DFT results

crystal & space group & case & theory & result \\
\hline
In2SiTe4 & I-4 & - & r²SCAN+rVV10 & theoretical Eg 0.30 eV \\
Ni3PdGe4 (nickel palladium germanide) & P2_1/m, No. 11 & - & DFT-r2SCAN & magnetic moment 0.00 μB/atom \\
Pb3TiO5 (lead titanium oxide) & P4mm, No. 99 & - & DFT-r2SCAN & compression modulus 42 GPa \\
anticotunnite lithium oxide & - & N substituting for O (NO) & the study of a defect (r²SCAN, along one configuration coordinate) & total Huang-Rhys (HR) factor of the defect centre 15.7; room-temperature linewidth of the acceptor emission band 0.761 eV \\
R-niobium(V) oxide & C2/m, No. 12 & Nb interstitial (Nb_i) & the study of a defect in HSE06 (with r²SCAN's lattice and size correction) & HSE06 trap depth of the deepest defect level, relative to the nearest band edge 1.24 eV \\
Ta-Mo compound Ta7Mo & Cmmm, No. 65 & - & DFT-r2SCAN & ΔHf -0.05 eV/atom \\
ScSbS3 & P2_1/m, No. 11 & - & r²SCAN+D4 & layer exfoliation energy 14.1 meV Å⁻² \\
NiIrP (nickel iridium phosphide) & Pnma, No. 62 & - & DFT-r2SCAN & ΔHf -0.43 eV/atom \\
La2ZnO4 (lanthanum zinc oxide) & Pnma, No. 62 & - & r²SCAN+rVV10 & compression modulus 88 GPa \\
MgHgCd2Se4 & I-42m & - & DFT-HSE06 & magnetic moment 0.00 μB/atom \\
Cs3CdTe3 (cesium cadmium telluride) & C2/m, No. 12 & - & G₀W₀@r²SCAN (with r²SCAN's spin-orbit coupling added) & theoretical minimum direct band gap (G0W0+SOC) 2.38 eV; theoretical energy of the minimum direct gap above Eg in G₀W₀ with SO coupling 0.04 eV \\
Ba-Cu-Sn compound BaCuSn2 & Cmcm, No. 63 & (110) surface plane & DFT-r2SCAN & DFT-r2SCAN adsorption energy of atomic hydrogen -0.13 eV; DFT-r2SCAN adsorption energy of atomic sulfur -1.79 eV; difference in adsorption energies (H minus S) at the r²SCAN level 1.67 eV \\